Simulation summary

At the PET-MAD-S 1.6 (machine-learned potential) level, ScPt<sub>2</sub>In (space group P4/mmm) shows a frequency of the lowest Γ-point optical mode (negative values denote imaginary frequencies) of 78.31 cm⁻¹.

At the PET-OMat-S (machine-learned potential) level, La<sub>3</sub>Rh<sub>4</sub>Ga<sub>2</sub> (space group C2/m) shows a frequency of the lowest Γ-point optical mode (negative values denote imaginary frequencies) of 53.82 cm⁻¹.